{"formula": "C9H7AgN2", "sg": "#4", "case": "hydrogen vacancy defect, 2a site at (0.45, 0.34, 0.78)", "xc": "HSE06", "transition level above valence band (0/-1) [eV]": 2.91, "transition level below conduction band (0/-1) [eV]": 0.87}
{"formula": "Hf3ZrS8", "sg": "R-3m", "case": "Cl on S's site, site 6c at 0 0 0.25", "xc": "r2SCAN+rVV10 with HSE06 band edges", "transition level above valence band (+1/0) [eV]": 1.68, "transition level below conduction band (+1/0) [eV]": 0.02}
{"formula": "AgZn2AlSe4", "sg": "#121", "case": "aluminum antisite on the zinc site", "xc": "HSE06", "transition level above valence band (+1/0) [eV]": 2.19, "transition level below conduction band (+1/0) [eV]": 0.03}
{"formula": "BaAl4O7", "sg": "#62", "case": "europium dopant on a barium site", "xc": "HSE06", "transition level above valence band (+1/0) [eV]": 2.31, "transition level below conduction band (+1/0) [eV]": 3.73}
{"formula": "cubic Si3N4", "case": "phosphorus dopant on a silicon site, 8a site at (0.12, 0.12, 0.12)", "xc": "r2SCAN with HSE06 band edges", "transition level above valence band (+1/-1) [eV]": 4.34, "transition level below conduction band (+1/-1) [eV]": 0.41}
{"formula": "La2Ti2O7", "sg": "P21", "case": "La vacancy, site 2a at 0.23 0.59 0.4", "xc": "r2SCAN with HSE06 band edges", "remark": "further charges may be stable", "transition level above valence band (+3/+2) [eV]": 0.43, "transition level below conduction band (+3/+2) [eV]": 4.05, "transition level above valence band (+2/+1) [eV]": 0.95, "transition level below conduction band (+2/+1) [eV]": 3.54, "transition level above valence band (+1/-1) [eV]": 1.01, "transition level below conduction band (+1/-1) [eV]": 3.47}
{"formula": "Ba(PF6)F", "sg": "#2", "case": "potassium dopant on a barium site", "xc": "HSE06", "remark": "further charges may be stable", "transition level above valence band (0/-1) [eV]": 1.43, "transition level below conduction band (0/-1) [eV]": 7.26}
{"formula": "4H-SiC", "sg": "#186", "case": "interstitial molybdenum atom", "xc": "r2SCAN with HSE06 band edges", "transition level above valence band (+4/+3) [eV]": 0.02, "transition level below conduction band (+4/+3) [eV]": 3.12, "transition level above valence band (+3/+2) [eV]": 0.50, "transition level below conduction band (+3/+2) [eV]": 2.65, "transition level above valence band (+2/+1) [eV]": 1.04, "transition level below conduction band (+2/+1) [eV]": 2.10}
{"formula": "Ca3Ga2N4", "sg": "#15", "case": "calcium antisite on the gallium site", "xc": "HSE06", "remark": "further charges may be stable", "transition level above valence band (0/-1) [eV]": 0.50, "transition level below conduction band (0/-1) [eV]": 2.68}
{"formula": "1T-SnSe2", "sg": "#164", "case": "fluorine dopant on a selenium site", "xc": "HSE06", "transition level above valence band (+1/0) [eV]": 1.28, "transition level below conduction band (+1/0) [eV]": 0.02}
{"formula": "3R-WSe2", "case": "interstitial hydrogen atom", "xc": "r2SCAN+rVV10 with HSE06 band edges", "transition level above valence band (+1/0) [eV]": 1.12, "transition level below conduction band (+1/0) [eV]": 0.43}
{"formula": "HfSiO4", "sg": "#141", "case": "complex of a silicon vacancy defect and an interstitial hydrogen atom", "xc": "r²SCAN", "remark": "the host may rearrange around v_Si–H_i(+1); the host may rearrange around v_Si–H_i(0)", "transition level above valence band (+1/0) [eV]": 1.23}